Calculated properties

DFT (PBEsol) run on LaBiGa2O6 in Imm2, constrained to the LaBiAl2O6 lattice finished: lowest optical phonon at the zone centre (negative if imaginary) = 40.88 cm⁻¹, mean electronic relative permittivity = 5.935, long-wavelength refractive index (mean over directions) = 2.436